First-principles data

Si(111), with one H on each top Si atom, etch step (*Si)2SiF2 + HF(g) + H2O(g) → (*Si)SiF3 + *SiH + H2O(g) (HF breaking the Si-Si back bond, with H2O as the proton's relay; once the site has reacted with 1 HF), 1.15 nm² cell; transition-state theory on HSE06-D3(BJ)//r2SCAN+rVV10 (remark: r2SCAN+rVV10 missed its lab check on barriers; a lower path may exist); base-10 logarithm of the forward rate constant in s⁻¹ at 25 °C, with the adsorbed state as the initial state: -14.6; base-10 logarithm of the forward rate constant in s⁻¹ at 250 °C, with the adsorbed state as the initial state: -3.9; base-10 logarithm of the forward rate constant in s⁻¹ at 600 °C, with the adsorbed state as the initial state: 1.9
vacancy of Pb paired with a vacancy of O at the 180° domain wall on (100) in tetragonal PbTiO3, a and b fixed to the SrTiO3 lattice, charge state 0, defect pair at (0, 0, 0) and (-0.5, -0.5, 0) in the nonpolar parent cell, wall area 65 Å² per pair, wall kept planar during motion; HSE06 on r2SCAN+rVV10 geometries (remark: not checked against measurements; may not be converged with the cell's length); activation energy for motion of an equal area of pristine domain wall: 0.402 eV
an adlayer of atomic H on Hf/N-terminated HfN(100), 1.03 nm² cell; harmonic free energies on r2SCAN+rVV10//rev-vdW-DF2 (remark: not checked against measurements; rough, and ignores reactions); equilibrium areal density of the adsorbate at 200 °C and a H2 pressure of 10 Pa: 1.0 per nm²; equilibrium areal density of the adsorbate at 300 °C and a H2 pressure of 10 Pa: 1.0 per nm²; equilibrium areal density of the adsorbate at 400 °C and a H2 pressure of 10 Pa: 0.0 per nm²
polar dissociation of an isolated Ir(NH2)2 molecule to Ir(NH2)⁺ and NH2⁻ by electron impact; CCSD(T)//ωB97X-D3(BJ) (remark: not checked against measurements); reaction threshold energy from thermochemistry at 0 K: 11.13 eV